a rearranged form of fluorinated hexagonal La2O3(0001), with F, after replacing 0.8 O per nm² by 2 F each, 1.20 nm² cell by r²SCAN+rVV10 (remark: from a provisional projection) -> average F-La ICOHP for added F bonded to 4 La (at least one of them more than 0.6 Å above the F) -2.21 eV, mean fluorine–lanthanum bond order from ICOBI for added fluorine that is 4-fold coordinated by lanthanum and sits over 0.6 Å below at least one of those atoms 0.24